Simulation summary

rVV10 predicts that NbWS3Se (P3m1) has a ΔE_f of -0.91 eV per atom.

HSE predicts that hexagonal Al₃CuIrNiZr₃ (P6̄, no. 174) has a ΔE_f of -0.78 eV per atom.

BEEF-vdW predicts that tetragonal Ca₄Cd₄Ge₃Si (I4mm, no. 107) (remark: doubtful: it includes the strain energy of another functional's geometry) has a ΔE_f of -0.37 eV per atom.

RPA@PBEsol predicts that L10 PdPt (remark: doubtful: it includes the strain energy of another functional's geometry) has a ΔE_f of 0.02 eV per atom.

PET-MAD-S 1.6 (machine-learned potential) predicts that cubic AlBr₆Cs₂Na (Fm3̄m, no. 225) has a ΔE_f of -1.84 eV per atom.

r²SCAN predicts that Y3Ir2Cu (P4/mmm) has a ΔE_f of -0.69 eV per atom.

PET-MAD-S 1.6 (machine-learned potential) gives trigonal S₂Sn₃Te (P3̄m1, no. 164) a ΔE_f of -0.35 eV per atom.

PET-OMat-S (machine-learned potential) predicts that hexagonal AuCoP₂Sr₂ (P6̄m2, no. 187) has a ΔE_f of -0.74 eV per atom.

rev-vdW-DF2 predicts that MoPtNi2 (I4/mmm) has a ΔE_f of -0.15 eV per atom.

r²SCAN predicts that Ca2Sn2SiP (P4mm) has a ΔE_f of -0.51 eV per atom.

RPA@r²SCAN predicts that Ti2V2Ru (R-3m) has a ΔE_f of -0.18 eV per atom.

HSE gives orthorhombic NbTaW (Amm2, no. 38) a ΔE_f of -0.04 eV per atom.

N12 gives monoclinic ordered ZnSe₀.₇₅Te₀.₂₅ (Cm, no. 8) a ΔE_f of -0.56 eV per atom.

HSE predicts that tetragonal Al₂Co₃Tl (P4/mmm, no. 123) has a ΔE_f of 0.05 eV per atom.

PET-OMat-S (machine-learned potential) predicts that Nb6NiPt (Pm-3) has a ΔE_f of -0.25 eV per atom.

TM predicts that Cs3TlF4 (R3m) has a ΔE_f of -2.50 eV per atom.